| Formula | System | Theory | Remark | Result |
|---|---|---|---|---|
| an O vacancy near the interface of HfO2 on GaAs(110) | 5.4 Å into the amorphous HfO2 from interface 1, the upper (110) face of GaAs against HfO2, at a site bonded to 3 Hf | DFT-r2SCAN | one site in one model; a metastable level in HSE06; the glass itself may hold the carrier; the same calculation in HSE06 missed its lab check | +1/0 trap level above the GaAs valence band edge 0.83 eV |
| As vacancy with added H near the interface of Al$_2$O$_3$ on GaAs(001) terminated by arsenic | 0.7 Å into the GaAs from its upper (001) interface with Al$_2$O$_3$, arsenic-terminated (interface 1) | DFT-r2SCAN | one site in one model; a metastable level in HSE06; the glass itself may hold the carrier; its depth differs with its charge; the same calculation in HSE06 missed its lab check | +2/+1 trap level above the GaAs valence band edge 0.34 eV |